{"formula": "S at the Σ9 (221)[1-10] symmetric tilt boundary in face-centred cubic Rh", "case": "solute in interstitial positions, 1.15 per nm² of boundary area", "xc": "DFT (r2SCAN)", "d_min(S-Rh) [Å]": 2.20, "Q_Bader of solute S [e]": -0.33, "grain boundary expansion relative to the clean boundary, measured along the boundary normal [Å]": 0.12}